Relaxed structures from a DFT study of O on P's site at the P core of the Lomer edge dislocation in GaP (F-43m)

They can include metastable forms and reference structures, such as a clean host or a free molecule. Learned potentials proposed many of the starting structures, and made any amorphous part.

The defect in the dipole's cell (Ga280OP279, net moment 1 μB), relaxed in r2SCAN:
560
Lattice="19.1433 -19.3605 -1.9294 19.1434 19.3605 1.9258 0 0 15.4207" pbc="T T T"
Ga 19.135 -17.296 -0.002
P 17.321 -15.862 -0.002
P 21.164 -15.921 -0.002
Ga 19.657 -11.771 -0.002
Ga 23.493 -11.805 -0.003
Ga 15.911 -11.667 -0.002
Ga 12.145 -11.516 -0.002
P 25.492 -10.455 -0.003
P 21.594 -10.386 -0.003
P 10.207 -10.26 -0.001
P 14.072 -10.27 -0.002
P 17.822 -10.335 -0.002
Ga 8.295 -6.415 -0.001
Ga 12.119 -6.415 -0.001
Ga 15.867 -6.316 -0.002
Ga 19.593 -6.219 -0.002
Ga 23.454 -6.201 -0.002
Ga 27.382 -6.12 -0.002
Ga 31.32 -6.121 -0.002
P 10.207 -5.161 -0.001
P 6.46 -5.025 -0.001
P 13.955 -5.025 -0.001
P 17.654 -4.845 -0.002
P 21.47 -4.824 -0.002
P 25.36 -4.76 -0.002
P 33.342 -4.761 -0.002
P 29.351 -4.648 -0.002
Ga 8.996 -1.189 -0.001
Ga 11.418 -1.189 -0.001
Ga 5.322 -0.791 0
Ga 15.092 -0.791 -0.001
Ga 1.465 -0.713 0.001
Ga 18.949 -0.713 -0.001
Ga 22.838 -0.662 0.001
Ga 35.863 -0.661 0
Ga 26.794 -0.534 0.012
Ga 31.908 -0.534 0.012
P 18.782 -18.647 1.926
Ga 21.393 -14.554 1.924
Ga 17.582 -14.508 1.925
P 23.404 -13.202 1.924
P 19.541 -13.139 1.925
P 15.842 -12.989 1.927
Ga 10.207 -8.966 1.922
Ga 14.062 -8.977 1.927
Ga 17.824 -8.995 1.926
Ga 21.6 -8.995 1.925
Ga 25.485 -9.022 1.925
Ga 29.351 -9.031 1.924
P 8.274 -7.707 1.926
P 12.141 -7.707 1.925
P 15.941 -7.633 1.927
P 19.69 -7.589 1.925
P 23.532 -7.608 1.925
P 27.418 -7.56 1.925
Ga 10.207 -3.882 1.927
Ga 6.577 -3.717 1.927
Ga 13.837 -3.717 1.927
Ga 17.464 -3.486 1.926
Ga 21.288 -3.448 1.925
Ga 25.232 -3.359 1.925
Ga 33.47 -3.359 1.924
Ga 29.351 -3.213 1.925
P 8.451 -2.429 1.927
P 11.963 -2.429 1.927
P 4.918 -2.13 1.928
P 15.496 -2.13 1.926
P 19.284 -2.066 1.926
P 23.148 -2.027 1.925
P 35.554 -2.027 1.924
P 27.16 -1.906 1.925
P 31.542 -1.906 1.924
Ga 7.854 1.831 1.927
Ga 12.561 1.831 1.927
Ga 3.872 2.013 1.928
Ga 16.543 2.013 1.926
Ga 20.423 2.064 1.926
Ga 24.245 2.13 1.925
Ga 34.457 2.131 1.924
Ga 27.822 2.714 1.925
Ga 30.88 2.715 1.924
P 10.207 2.984 1.927
P 5.982 3.33 1.927
P 14.433 3.329 1.926
P 18.394 3.439 1.926
P 22.237 3.498 1.926
P 25.826 3.812 1.925
P 32.875 3.812 1.924
O 29.351 4.002 1.928
Ga 8.268 7.417 1.927
Ga 12.147 7.417 1.926
Ga 16.065 7.555 1.926
Ga 19.901 7.59 1.926
Ga 23.647 7.693 1.925
Ga 27.413 7.845 1.925
P 10.207 8.884 1.926
P 14.066 8.905 1.926
P 17.964 8.974 1.926
P 21.736 9.026 1.925
P 25.486 9.091 1.925
Ga 23.691 13.045 1.925
Ga 19.965 13.141 1.926
Ga 16.105 13.159 1.927
P 18.088 14.537 1.926
P 21.904 14.516 1.926
Ga 29.351 5.187 3.671
Ga 12.108 -11.563 3.819
P 10.207 -10.267 3.843
P 14.046 -10.301 3.834
Ga 22.838 -0.662 3.85
Ga 35.863 -0.662 3.849
Ga 26.794 -0.534 3.837
Ga 31.908 -0.534 3.837
P 28.238 1.363 3.819
P 30.464 1.364 3.819
P 27.47 6.498 3.8
P 31.232 6.498 3.8
Ga 19.169 -17.301 3.854
P 17.366 -15.866 3.853
P 21.184 -15.92 3.853
Ga 19.655 -11.77 3.853
Ga 23.492 -11.804 3.852
Ga 15.907 -11.669 3.856
P 25.491 -10.455 3.852
P 21.592 -10.386 3.852
P 17.818 -10.336 3.853
Ga 8.296 -6.418 3.854
Ga 12.118 -6.418 3.854
Ga 15.868 -6.316 3.854
Ga 19.593 -6.219 3.853
Ga 23.454 -6.201 3.852
Ga 27.381 -6.121 3.851
Ga 31.32 -6.121 3.851
P 10.207 -5.162 3.854
P 6.461 -5.027 3.854
P 13.954 -5.027 3.854
P 17.654 -4.845 3.854
P 21.47 -4.824 3.853
P 25.359 -4.761 3.851
P 33.342 -4.761 3.851
P 29.351 -4.648 3.851
Ga 8.996 -1.19 3.855
Ga 11.418 -1.191 3.855
Ga 5.323 -0.792 3.855
Ga 15.091 -0.792 3.854
Ga 1.466 -0.714 3.854
Ga 18.948 -0.714 3.853
P 7.424 0.513 3.855
P 12.99 0.514 3.854
P 3.517 0.665 3.856
P 16.898 0.665 3.854
P 20.776 0.713 3.854
P 24.666 0.796 3.853
P 34.036 0.796 3.851
Ga 10.207 4.451 3.853
Ga 6.15 4.714 3.854
Ga 14.265 4.714 3.853
Ga 18.165 4.807 3.852
Ga 21.977 4.852 3.852
Ga 25.649 5.106 3.861
Ga 33.053 5.106 3.861
P 8.246 5.97 3.854
P 12.168 5.97 3.854
P 16.154 6.158 3.853
P 20.018 6.221 3.853
P 23.716 6.372 3.854
Ga 14.073 10.338 3.854
Ga 17.958 10.365 3.853
Ga 21.734 10.365 3.853
Ga 25.496 10.383 3.854
P 23.617 11.727 3.853
P 12.141 11.8 3.854
P 16.026 11.753 3.854
P 19.868 11.771 3.853
Ga 18.27 15.912 3.854
Ga 22.094 15.875 3.854
P 20.274 17.294 3.853
P 29.351 4.131 5.726
Ga 27.45 7.797 5.745
P 18.79 -18.648 5.781
Ga 21.398 -14.552 5.78
Ga 17.587 -14.506 5.781
P 23.407 -13.201 5.78
P 19.545 -13.138 5.781
P 15.839 -12.995 5.782
Ga 10.207 -8.979 5.777
Ga 14.051 -8.997 5.767
Ga 17.822 -8.997 5.781
Ga 21.599 -8.995 5.78
Ga 25.485 -9.022 5.779
Ga 29.351 -9.031 5.779
P 8.276 -7.715 5.778
P 12.138 -7.715 5.778
P 15.931 -7.645 5.775
P 19.688 -7.589 5.78
P 23.532 -7.607 5.779
P 27.418 -7.559 5.779
Ga 10.207 -3.885 5.784
Ga 6.578 -3.72 5.783
Ga 13.837 -3.72 5.782
Ga 17.463 -3.488 5.782
Ga 21.288 -3.447 5.779
Ga 25.234 -3.354 5.774
Ga 33.468 -3.354 5.774
Ga 29.351 -3.213 5.78
P 8.452 -2.431 5.782
P 11.963 -2.431 5.783
P 4.919 -2.131 5.783
P 15.495 -2.131 5.782
P 19.282 -2.067 5.781
P 23.148 -2.025 5.778
P 35.554 -2.025 5.777
P 27.165 -1.9 5.769
P 31.536 -1.9 5.769
Ga 7.859 1.831 5.782
Ga 12.556 1.831 5.782
Ga 3.885 2.012 5.783
Ga 16.53 2.012 5.781
Ga 20.389 2.059 5.781
Ga 24.175 2.123 5.783
Ga 34.527 2.123 5.782
Ga 27.706 2.585 5.786
Ga 30.996 2.586 5.785
P 10.207 2.985 5.781
P 5.989 3.33 5.782
P 14.425 3.33 5.781
P 18.374 3.44 5.781
P 22.192 3.493 5.781
P 25.757 3.775 5.781
P 32.944 3.775 5.78
Ga 8.268 7.417 5.781
Ga 12.147 7.417 5.781
Ga 16.066 7.556 5.781
Ga 19.903 7.59 5.78
Ga 23.651 7.691 5.783
P 10.207 8.884 5.781
P 14.067 8.905 5.781
P 17.966 8.974 5.781
P 21.74 9.025 5.781
P 25.512 9.059 5.761
Ga 23.69 13.044 5.781
Ga 19.965 13.141 5.781
Ga 16.105 13.159 5.781
P 18.088 14.537 5.781
P 21.904 14.515 5.781
Ga 19.172 -17.301 7.708
P 17.369 -15.866 7.708
P 21.186 -15.92 7.708
Ga 19.658 -11.769 7.708
Ga 23.494 -11.804 7.708
Ga 15.91 -11.671 7.709
Ga 12.14 -11.521 7.709
P 25.492 -10.454 7.707
P 21.595 -10.385 7.708
P 10.207 -10.264 7.709
P 14.07 -10.273 7.709
P 17.821 -10.336 7.709
Ga 8.296 -6.427 7.709
Ga 12.118 -6.426 7.709
Ga 15.859 -6.33 7.708
Ga 19.592 -6.22 7.707
Ga 23.453 -6.2 7.706
Ga 27.38 -6.121 7.708
Ga 31.322 -6.122 7.708
P 10.207 -5.17 7.709
P 6.463 -5.032 7.709
P 13.951 -5.032 7.709
P 17.646 -4.854 7.708
P 21.468 -4.823 7.707
P 25.36 -4.758 7.703
P 33.342 -4.759 7.703
P 29.351 -4.652 7.707
Ga 8.997 -1.191 7.709
Ga 11.418 -1.191 7.709
Ga 5.325 -0.792 7.71
Ga 15.089 -0.792 7.708
Ga 1.471 -0.715 7.71
Ga 18.944 -0.716 7.708
Ga 22.831 -0.666 7.708
Ga 35.871 -0.666 7.706
Ga 26.786 -0.567 7.706
Ga 31.916 -0.567 7.706
P 7.426 0.514 7.71
P 12.988 0.514 7.709
P 3.521 0.665 7.71
P 16.893 0.665 7.708
P 20.768 0.712 7.708
P 24.656 0.789 7.709
P 34.046 0.79 7.708
P 28.232 1.304 7.704
P 30.47 1.304 7.704
Ga 10.207 4.452 7.709
Ga 6.152 4.715 7.709
Ga 14.263 4.714 7.709
Ga 18.16 4.808 7.708
Ga 21.971 4.854 7.709
Ga 25.656 5.092 7.709
Ga 33.046 5.092 7.708
Ga 29.351 5.349 7.688
P 8.248 5.971 7.709
P 12.167 5.971 7.709
P 16.151 6.159 7.709
P 20.013 6.223 7.709
P 23.719 6.365 7.708
P 27.423 6.559 7.701
P 31.278 6.559 7.701
Ga 14.074 10.339 7.708
Ga 17.959 10.365 7.708
Ga 21.736 10.364 7.708
Ga 25.507 10.363 7.693
P 23.627 11.716 7.701
P 12.141 11.801 7.708
P 16.027 11.753 7.708
P 19.87 11.771 7.708
Ga 18.27 15.913 7.707
Ga 22.095 15.872 7.71
P 20.275 17.294 7.709
P 18.79 -18.648 9.635
Ga 21.398 -14.552 9.636
Ga 17.587 -14.506 9.636
P 23.407 -13.201 9.635
P 19.545 -13.138 9.636
P 15.839 -12.995 9.636
Ga 10.207 -8.978 9.641
Ga 17.822 -8.996 9.636
Ga 21.6 -8.993 9.636
Ga 25.484 -9.022 9.635
Ga 29.351 -9.03 9.635
P 8.276 -7.715 9.641
P 12.138 -7.715 9.64
P 15.931 -7.644 9.643
P 19.689 -7.588 9.636
P 23.533 -7.605 9.635
P 27.416 -7.56 9.635
Ga 10.207 -3.885 9.635
Ga 6.579 -3.72 9.636
Ga 13.836 -3.72 9.635
Ga 17.461 -3.489 9.634
Ga 21.285 -3.45 9.635
Ga 25.227 -3.365 9.635
Ga 33.475 -3.365 9.635
Ga 29.351 -3.221 9.635
P 8.452 -2.431 9.635
P 11.963 -2.432 9.636
P 4.92 -2.132 9.637
P 15.494 -2.132 9.635
P 19.28 -2.069 9.635
P 23.144 -2.029 9.635
P 35.557 -2.029 9.634
P 27.155 -1.918 9.635
P 31.547 -1.918 9.635
Ga 7.859 1.831 9.637
Ga 12.555 1.831 9.636
Ga 3.887 2.012 9.637
Ga 16.528 2.012 9.636
Ga 20.386 2.059 9.636
Ga 24.171 2.121 9.636
Ga 34.531 2.122 9.634
Ga 27.701 2.576 9.635
Ga 31.001 2.576 9.635
P 10.207 2.985 9.637
P 5.99 3.331 9.637
P 14.424 3.33 9.636
P 18.372 3.441 9.636
P 22.189 3.494 9.636
P 25.757 3.771 9.635
P 32.945 3.771 9.635
P 29.351 4.12 9.635
Ga 8.269 7.417 9.637
Ga 12.146 7.417 9.637
Ga 16.065 7.557 9.636
Ga 19.9 7.591 9.636
Ga 23.648 7.689 9.636
Ga 27.418 7.839 9.635
P 10.207 8.885 9.637
P 14.066 8.906 9.636
P 17.963 8.975 9.637
P 21.738 9.025 9.636
P 25.488 9.087 9.635
Ga 23.699 13.03 9.635
Ga 19.966 13.14 9.636
Ga 16.105 13.16 9.635
P 18.09 14.537 9.635
P 21.911 14.507 9.635
Ga 14.052 -8.997 9.651
Ga 19.169 -17.302 11.563
P 17.366 -15.867 11.563
P 21.184 -15.92 11.563
Ga 19.656 -11.77 11.564
Ga 23.492 -11.804 11.564
Ga 15.908 -11.669 11.562
Ga 12.108 -11.563 11.6
P 25.491 -10.455 11.563
P 21.593 -10.385 11.563
P 10.207 -10.266 11.575
P 14.046 -10.301 11.583
P 17.818 -10.335 11.563
Ga 8.296 -6.418 11.565
Ga 12.118 -6.417 11.564
Ga 15.868 -6.316 11.563
Ga 19.593 -6.219 11.564
Ga 23.454 -6.2 11.565
Ga 27.381 -6.121 11.563
Ga 31.321 -6.121 11.562
P 10.207 -5.162 11.564
P 6.461 -5.027 11.565
P 13.954 -5.027 11.564
P 17.654 -4.845 11.563
P 21.47 -4.823 11.564
P 25.36 -4.758 11.567
P 33.341 -4.758 11.567
P 29.351 -4.652 11.563
Ga 8.997 -1.191 11.563
Ga 11.418 -1.192 11.563
Ga 5.325 -0.793 11.564
Ga 15.089 -0.793 11.563
Ga 1.471 -0.716 11.564
Ga 18.943 -0.717 11.563
Ga 22.831 -0.666 11.563
Ga 35.871 -0.666 11.562
Ga 26.786 -0.567 11.564
Ga 31.916 -0.566 11.564
P 7.426 0.514 11.564
P 12.988 0.514 11.563
P 3.521 0.665 11.565
P 16.893 0.665 11.563
P 20.768 0.712 11.563
P 24.656 0.789 11.562
P 34.046 0.79 11.561
P 28.232 1.304 11.566
P 30.47 1.304 11.566
Ga 10.207 4.452 11.565
Ga 6.152 4.715 11.565
Ga 14.263 4.714 11.564
Ga 18.16 4.808 11.564
Ga 21.971 4.854 11.563
Ga 25.656 5.092 11.562
Ga 33.046 5.093 11.561
Ga 29.351 5.349 11.581
P 8.248 5.971 11.565
P 12.167 5.971 11.564
P 16.151 6.16 11.564
P 20.013 6.223 11.564
P 23.719 6.365 11.563
P 27.424 6.559 11.569
P 31.278 6.559 11.569
Ga 14.074 10.338 11.564
Ga 17.958 10.367 11.564
Ga 21.736 10.365 11.563
Ga 25.506 10.364 11.577
P 23.627 11.716 11.57
P 12.142 11.8 11.565
P 16.025 11.756 11.564
P 19.869 11.772 11.564
Ga 18.273 15.911 11.563
Ga 22.097 15.871 11.561
P 20.278 17.292 11.562
P 18.781 -18.646 13.491
Ga 21.393 -14.554 13.492
Ga 17.582 -14.508 13.492
P 23.404 -13.202 13.491
P 19.541 -13.139 13.491
P 15.842 -12.989 13.49
Ga 10.207 -8.966 13.496
Ga 14.062 -8.978 13.49
Ga 17.824 -8.995 13.491
Ga 21.6 -8.994 13.491
Ga 25.485 -9.022 13.491
Ga 29.351 -9.03 13.49
P 8.274 -7.707 13.493
P 12.141 -7.707 13.493
P 15.941 -7.633 13.491
P 19.69 -7.589 13.491
P 23.532 -7.607 13.491
P 27.418 -7.559 13.491
Ga 10.207 -3.882 13.492
Ga 6.577 -3.717 13.492
Ga 13.837 -3.717 13.491
Ga 17.464 -3.485 13.491
Ga 21.289 -3.447 13.492
Ga 25.235 -3.354 13.496
Ga 33.467 -3.354 13.496
Ga 29.351 -3.212 13.49
P 8.451 -2.429 13.492
P 11.963 -2.429 13.492
P 4.918 -2.129 13.493
P 15.496 -2.129 13.491
P 19.284 -2.065 13.492
P 23.148 -2.025 13.493
P 35.553 -2.025 13.492
P 27.166 -1.9 13.501
P 31.536 -1.9 13.501
Ga 7.859 1.831 13.492
Ga 12.556 1.831 13.491
Ga 3.885 2.012 13.492
Ga 16.53 2.012 13.491
Ga 20.389 2.058 13.49
Ga 24.175 2.123 13.488
Ga 34.527 2.124 13.487
Ga 27.707 2.586 13.485
Ga 30.995 2.586 13.484
P 10.207 2.985 13.492
P 5.989 3.33 13.492
P 14.425 3.33 13.492
P 18.374 3.44 13.491
P 22.192 3.493 13.491
P 25.758 3.775 13.49
P 32.944 3.775 13.489
P 29.351 4.132 13.544
Ga 8.268 7.417 13.493
Ga 12.147 7.417 13.492
Ga 16.066 7.556 13.492
Ga 19.903 7.59 13.491
Ga 23.65 7.691 13.489
Ga 27.45 7.797 13.526
P 10.207 8.884 13.492
P 14.067 8.906 13.492
P 17.965 8.975 13.492
P 21.74 9.025 13.491
P 25.512 9.059 13.51
Ga 23.69 13.045 13.49
Ga 19.964 13.142 13.492
Ga 16.104 13.161 13.494
P 18.088 14.538 13.493
P 21.904 14.516 13.491
P 7.424 0.514 15.42
P 12.99 0.514 15.419
P 3.516 0.665 15.42
P 16.898 0.666 15.418
P 20.776 0.714 15.418
P 24.666 0.796 15.419
P 34.036 0.796 15.418
Ga 10.207 4.451 15.42
Ga 6.15 4.714 15.42
Ga 14.265 4.714 15.42
Ga 18.165 4.806 15.42
Ga 21.976 4.852 15.419
Ga 25.649 5.106 15.409
Ga 33.053 5.106 15.409
P 8.246 5.97 15.42
P 12.168 5.97 15.42
P 16.154 6.158 15.42
P 20.017 6.222 15.419
P 23.716 6.372 15.417
Ga 14.073 10.339 15.42
Ga 17.958 10.365 15.419
Ga 21.734 10.365 15.418
Ga 25.496 10.383 15.417
P 23.617 11.727 15.418
P 12.14 11.801 15.42
P 16.026 11.753 15.42
P 19.868 11.772 15.419
Ga 18.269 15.914 15.421
Ga 22.094 15.875 15.419
P 20.274 17.296 15.42
P 28.238 1.364 15.452
P 30.464 1.364 15.451
P 27.47 6.498 15.47
P 31.232 6.498 15.47
Ga 29.351 5.185 15.599
